First-principles data

Within LDA, an Ir-on-Rh substitution (Ir_Rh) in orthorhombic YRuRh2C (Cmmm, #65) (1 in every 12 substituted) (remark: doubtful: it includes the strain energy of another functional's geometry) is found to have a ΔE_sub of 0.2 eV.
Within r2SCAN, an Au-on-Pd substitution (Au_Pd) in hexagonal BaPd2Cu3 (P6/mmm, #191) (1 in every 12 substituted) is found to have a ΔE_sub of -0.1 eV.
Within r2SCAN, a Ge-on-Au substitution (Ge_Au) in yuanjiangite (AuSn) (1 in every 16 substituted) is found to have a ΔE_sub of 1.0 eV.
A Zn-on-Ga substitution (Zn_Ga) in tetragonal LaRh2GaGe (I4mm, #107) (1 in every 5 substituted) was studied in HSE06, where its ΔE_sub equals 0.9 eV.
Within SevenNet-0 (machine-learned potential), Fe substituting for Cu (next to 10 Cu and 2 In) in Cu7In (Fm-3m) (1 in 28) is found to have a ΔE_sub of 0.8 eV.
Within SevenNet-0 (machine-learned potential), a Ga-on-Zn substitution (Ga_Zn) (site 2 of 4) in monoclinic Hf3VZn8 (Cm, #8) (1 in every 24 substituted) is found to have a ΔE_sub of -0.5 eV.
Within BEEF-vdW, a Cu-on-Au substitution (Cu_Au) (site 2 of 4) in tetragonal Pt2PdAu9 (P4/mmm, #123) (1 in every 18 substituted) (remark: doubtful: it includes the strain energy of another functional's geometry) is found to have a ΔE_sub of -0.1 eV.
An As-on-Ge substitution (As_Ge) (site 1 of 5) in trigonal Sn5Ge5Si2 (P3m1, #156) (1 in every 15 substituted) was studied in r²SCAN+D3(BJ)-ATM (remark: doubtful: it includes the strain energy of another functional's geometry), where its ΔE_sub equals 0.2 eV.
Within LDA, a Sn-on-Si substitution (Sn_Si) (4-fold site) in rhombohedral Mo2CoNiSi2 (R3m, #160) (1 in every 8 substituted) (remark: doubtful: it includes the strain energy of another functional's geometry) is found to have a ΔE_sub of 0.8 eV.
A K-on-Sr substitution (K_Sr) in orthorhombic SrCa2ZnN (Pmmm, #47) (1 in every 6 substituted) was studied in SOGGA (remark: doubtful: it includes the strain energy of another functional's geometry), where its ΔE_sub equals 1.5 eV.
A Se-on-S substitution (Se_S) (4-fold site) in monoclinic LaScNiS3 (P2_1/m, #11) (1 in every 12 substituted) was studied in LDA (remark: doubtful: it includes the strain energy of another functional's geometry), where its ΔE_sub equals 0.6 eV.
Within r²SCAN+rVV10, Cu substituting for Co in Mn2CoGa (F-43m) (1 in 8) is found to have a ΔE_sub of 0.3 eV.
Na substituting for Fe in rhombohedral BiFeO3 (R3c) (1 in 8) was studied in r²SCAN+rVV10, where its ΔE_sub equals 1.8 eV.
A Cl-on-F substitution (Cl_F) in tetragonal SrCuF4 (I4/mcm, #140) (1 in every 16 substituted) was studied in vdW-DF-C09 (remark: doubtful: it includes the strain energy of another functional's geometry), where its ΔE_sub equals 1.0 eV.
Within r2SCAN, a Bi-on-Sb substitution (Bi_Sb) in trigonal RbGaSbH (P3m1, #156) (1 in every 9 substituted) is found to have a ΔE_sub of 0.4 eV.
Within LDA, Ge substituting for Sb in ZrPd2Sb (P63/mmc) (1 in 8) (remark: doubtful: it includes the strain energy of another functional's geometry) is found to have a ΔE_sub of 0.0 eV.